Computed values

When the reaction HCl(g) → Cl* + H* (dissociative adsorption) at two atoms of one trimer (bare As and bare As) on clean GaAs (111)B substrate with the (2×2) surface structure (1.66 nm² slab cell) is calculated with transition-state theory on ωB97M-V//r2SCAN+rVV10 (remark: r2SCAN+rVV10 missed its lab check on barriers; a lower path may exist), the log10 of the reaction rate per free site in s⁻¹ from the gas at 1 Torr and 400 °C is -6.6, the log10 of the reaction rate per free site in s⁻¹ from the gas at 1 Torr and 550 °C is -4.8, the log10 of the reaction rate per free site in s⁻¹ from the gas at 1 Torr and 700 °C is -3.5, the base-10 logarithm of the rate constant (s⁻¹) at 400 °C, with the adsorbed state as the initial state is 0.7 and the base-10 logarithm of the rate constant (s⁻¹) at 550 °C, with the adsorbed state as the initial state is 2.8.
When the etch step (*N)2(*NH)Ge(NH2) + HCl(g) → (*N)2(*NH)GeCl + NH3(g) (HCl replacing NH2; Ge in place of the reacting Si atom) on β-Si3N4(0001) surface with 6.0 NH2 groups and 6.0 NH groups per nm² (periodic slab with a lateral area of 1.50 nm²) is calculated with transition-state theory on RPBE//r2SCAN+rVV10 (remark: r2SCAN+rVV10 missed its lab check on barriers; a higher saddle may lie on the way; the saddle covers only a later part of the step), the log10 of the reaction rate per free site in s⁻¹ from the gas phase at 1 Torr and 250 °C is -5.9 and the log10 of the reaction rate per free site in s⁻¹ from the gas phase at 1 Torr and 600 °C is -2.4.
We ran transition-state theory on RPBE//r2SCAN+rVV10 on the etch step Br2(g) → Br (on a further Ge) + Br (on the site's own Ge), with the surface's Ge-Ge and Ge-Ge (the named bond) parted (the first reaction of Br2 near the Ge-Ge back bond of (*Ge)2GeBr2; once the site has reacted with 1 HBr) on (111) surface of germanium with one H atop every top-layer Ge atom (lateral cell area of 1.25 nm²) (remark: r2SCAN+rVV10 missed its lab check on barriers; a lower path may exist; another bond may react more easily) and found that its log10 of the reaction rate per free site (s⁻¹) from the gas at 1 Torr and 25 °C is -12.6, its log10 of the reaction rate per free site (s⁻¹) from the gas at 1 Torr and 250 °C is -6.1 and its log10 of the reaction rate per free site (s⁻¹) from the gas at 1 Torr and 600 °C is -2.6.
When the reaction AsH3(g) → AsH2* + H* (dissociative adsorption; AsH2 goes to the Ge atom and H to the Sn atom) at the two atoms of one dimer (bare Ge and bare Sn) on otherwise H-covered Ge(001)-2×1 (2.56 nm² cell) is calculated with transition-state theory on HSE06-D3(BJ)//r2SCAN+rVV10 (remark: r2SCAN+rVV10 missed its lab check on barriers; a lower path may exist), the log10 of the reaction rate per free site in s⁻¹ from the gas at 1 Torr and 300 °C is 2.3, the log10 of the reaction rate per free site in s⁻¹ from the gas at 1 Torr and 400 °C is 2.3, the log10 of the reaction rate per free site in s⁻¹ from the gas at 1 Torr and 500 °C is 2.3, the base-10 logarithm of the rate constant (s⁻¹) at 300 °C, with the adsorbed state as the initial state is 4.9, the base-10 logarithm of the rate constant (s⁻¹) at 400 °C, with the adsorbed state as the initial state is 6.0 and the base-10 logarithm of the rate constant (s⁻¹) at 500 °C, with the adsorbed state as the initial state is 6.8.